Task: estimate the PBEsol result for VNi2Ge (I4/mmm).
Answer: formation energy -0.27 eV atom⁻¹

Q: What does LDA give for Co2Te (Cmcm)?
A: The N(E) within ~0.2 eV of E_F is 0.689 states/eV per atom, the spin polarization near E_F is 37.45 % and the largest local spin magnetic moment μ_spin is 1.248 μ_B.

Q: What does r2SCAN give for TiTa2W4 (C2/m)?
A: The N(E) within ~0.2 eV of E_F is 0.751 states/eV per atom.

Q: What does r²SCAN+D3(BJ) give for C12H10Br2ZnN2O4 (P-1) (on the lattice of C12H10Cl2ZnN2O4)?
A: The effective mass of electrons is 2.57 m₀.

Q: What does PBEsol give for TiPdNiGa (F-43m)?
A: The N(E) within ~0.2 eV of E_F is 0.831 states/eV per atom, the Fermi-surface average of v_F is 2.805 10⁵ m/s, the Hill shear modulus is 30.34 GPa, the Young's modulus (Voigt–Reuss–Hill average) is 86.18 GPa, the elastic tensor component C11 is 188.2 GPa and the elastic tensor component C12 is 175.4 GPa.

Q: What does HISS give for SrCd6Zn4 (P-6m2)?
A: The atomic volume is 21.4 A^3/atom.

Q: What does GLLB-SC give for MgZn5S3Te3 (P3m1)?
A: The calculated band-gap energy is 1.11 eV.

Q: What does PBEsol give for CoCu6Al (P4/mmm)?
A: The N(E) within ~0.4 eV of E_F is 0.515 states/eV per atom and the largest local spin magnetic moment μ_spin is 1.184 μ_B.